First-principles data

Boltzmann equation in PBEsol gives Sr3Be2P2F4 (I4/mmm) (temperature: 300) a mean lattice thermal conductivity at 300 K by the Boltzmann equation in PBEsol of 7.10 W/(m K).